Computed values

When K2Ag2Au (space group Immm) is calculated with r²SCAN+rVV10, the shear modulus G is 14 GPa and the E is 36 GPa.
When Ga2Tb4O9 (space group P2_1/c) is calculated with HSE (remark: 4f levels left out), the theoretical smallest direct gap is 5.08 eV.
When Mg3Ge2Te6 (space group P-31c) is calculated with HSE, the magnetization M is 0.00 μ_B/atom.
We ran r²SCAN+rVV10 on Rb3O (space group P6_3/mcm) and found that its magnetization M is 0.00 μ_B/atom.
We ran r²SCAN+rVV10 on InSb2O6 (space group P4_2/mnm) and found that its enthalpy of formation is -1.62 eV per atom.
We ran r²SCAN+rVV10 on As4S3 (space group P21/m) and found that its magnetization M is 0.00 μ_B/atom.
We ran r²SCAN on InMgPbNaSe4 (space group Imma) and found that its mass density is 5.83 g/cc, its formation energy ΔEcp relative to the most competing phases is 46 meV per atom and its cohesion energy is 3.26 eV per atom.
When Hf4C2NCl2 (space group P-3m1) is calculated with r²SCAN+D4, the magnetization M is 0.00 μ_B/atom.
We ran r²SCAN on Al2SiSe (space group I-42d) and found that its mass density is 2.85 g/cc, its formation energy ΔEcp relative to the most competing phases is 71 meV per atom and its cohesion energy is 3.96 eV per atom.
When Sc2La2O5 (space group Pnma) is calculated with r²SCAN, the cell volume per atom is 14.7 A^3/atom.
When SiP2S6 (space group R3) is calculated with r²SCAN+rVV10, the cell volume per atom is 20.5 A^3/atom.
We ran HSE on InTmSrO4 (space group Pmc2_1) (remark: 4f levels left out) and found that its theoretical E_gap is 4.51 eV.
We ran phonons alone in r²SCAN, at 300 K on SnIn7O12 (space group R-3) and found that its electronic mean free path ℓ at room temperature calculated with r²SCAN is 42.6 nm.
We ran r²SCAN on Al2BeSi3O10 (space group P-1) and found that its magnetization M is 0.00 μ_B/atom.
We ran r²SCAN+rVV10 on Sc4HO2 (space group P-42m) and found that its max ν_NQR(⁴⁵Sc) is 10.56 MHz.
When platinum sesquisulfide (space group R-3m) is calculated with r²SCAN+rVV10, the bandwidth of hyperbolic dispersion is 0.13 eV, the metric chroma (C*) is 2, the L* is 76, the a* (redness/greenness) is -2, the b* value is 0.0 and the lowest plasma energy ħω_p over all polarisations is 0.64 eV.